Simulation summary

optB88-vdW//rev-vdW-DF2 predicts that the surface reaction MoO2Br2_ads → MoO2Br_ads + Br_ads on Mo(110) with 5.3 × 10¹⁴ cm⁻² of preadsorbed Br (cell cross-section 1.12 nm^2) (remark: the same calculation in rev-vdW-DF2 missed its lab check on clean surfaces' barriers; the layer rearranges into a higher form than its reference, and a lower one may exist; the barrier may be too high, as the path starts above the reactants' lowest state) has an activation barrier from the adsorbed reactant of 0.46 eV.